formula  space group  case  functional  remark  result  experimental value
Mg5Se2Te3  C2/m, monoclinic  [100], [010] shear strain component = +2.25%  DFT-PBE  doubtful  ⟨ε_∞⟩ 8.016; n_avg (long-wavelength limit, mean over directions) 2.831  -
gamma-indium(III) sulfide  P-3m1, trigonal  biaxially strained by +2% in the (0001) plane, cell otherwise fixed  PBE+D3(BJ)  doubtful  ⟨ε_∞⟩ 7.908; n_avg (long-wavelength limit, mean over directions) 2.812  In2S3 (γ, P-3m1): refractive index 3.06 (300 K, As-doped); unstrained In2S3 (I41/amd): electronic permittivity 6.5
HfZr2SiO8  C2/m  -3% uniaxial strain along [100]  DFT-PBEsol  -  ⟨ε_∞⟩ 4.857; n_avg (long-wavelength limit, mean over directions) 2.204; lowest Γ-point phonon frequency excluding acoustic modes (imaginary reported as negative) 15.48 cm⁻¹  -
AgI (silver(I) iodide)  Fm-3m, cubic  -  PBE+D3(BJ)  -  ⟨ε_∞⟩ 7.759  AgI (phase not stated): electronic permittivity 4.9
wurtzite aluminum nitride  -  +1% [0001] uniaxial strain  DFT-PBE  -  ⟨ε_∞⟩ 4.490  unstrained AlN (P63mc): electronic permittivity 4.6
rocksalt cesium bromide  -  at 2 GPa  DFT-PBE  -  ⟨ε_∞⟩ 2.706  CsBr (Pm-3m) at ambient pressure: electronic permittivity 2.83 (low temperature)
Tl3AsS3  R3m  +2% biaxial strain in the (11-20) plane, other dimensions held  DFT-PBEsol  doubtful  ⟨ε_∞⟩ 10.42; n_avg (long-wavelength limit, mean over directions) 3.228  -
PbZn2SeTe2  Cm, monoclinic  -  DFT-r2SCAN  doubtful  ⟨ε_∞⟩ 8.853; n_avg (long-wavelength limit, mean over directions) 2.975  -
rhombohedral BTO  -  -3% (0001) biaxial strain  DFT-PBEsol  -  ⟨ε_∞⟩ 6.339; n_avg (long-wavelength limit, mean over directions) 2.518; optical anisotropy Δn (n_e − n_o) -0.026  unstrained BaTiO3 (P4mm): electronic permittivity 5.8 (square of refractive index); unstrained BaTiO3 (perovskite, P4mm): refractive index 2.4; unstrained BaTiO3 (tetragonal, P4mm): size of the birefringence 0.055 (single crystal, at 589 nm, 298 K, optically negative, nc < na)
ZrPtSi  F-43m  -  DFT-PBE  -  ⟨ε_∞⟩ 16.10; n_avg (long-wavelength limit, mean over directions) 4.013; optical anisotropy Δn (n_e − n_o) 0.000  -
SnCO4  P321, trigonal  -  DFT-PBEsol  doubtful  ⟨ε_∞⟩ 4.395; n_avg (long-wavelength limit, mean over directions) 2.096  -
cassiterite (stannic oxide)  -  -  DFT-PBEsol  doubtful  ⟨ε_∞⟩ 4.654  electronic permittivity 4 (rutile, directional average)
Ba2PCl  R-3m, rhombohedral  -1.5% (10-10) biaxial strain  DFT-PBEsol  doubtful  ⟨ε_∞⟩ 6.075; n_avg (long-wavelength limit, mean over directions) 2.465  -
GaP (gallium(III) phosphide)  R-3m, rhombohedral  biaxially strained by +2% in the (11-20) plane, cell otherwise fixed  DFT-PBEsol  doubtful  ⟨ε_∞⟩ 13.12; n_avg (long-wavelength limit, mean over directions) 3.622  unstrained GaP (F-43m): electronic permittivity 9.075 (single crystal); unstrained GaP (sphalerite, F-43m): refractive index 3.37
CdZnSeS  Pmm2  -3% biaxial strain in the (001) plane  DFT-PBE  doubtful  ⟨ε_∞⟩ 7.017  -
Se (selenium)  P3_121, trigonal  +3% (0001) biaxial strain  PBE+D3(BJ)  doubtful  ⟨ε_∞⟩ 16.66  unstrained Se (P3121): electronic permittivity 8 (in the basal plane, 298 K, crystalline)